Calculated properties

According to PBEsol+DMFT, Sc2Co3Si [P63/mmc] has a calculated bandgap of 0.0 eV.
At the rev-vdW-DF2 level, a neutral Pt-on-Al antisite (next to 8 Rh) in Rh3PtAl4 [P4/mmm] (32-atom cell, from the pure elements) (remark: doubtful: it includes the strain energy of another functional's geometry) shows an E_form of 2.5 eV.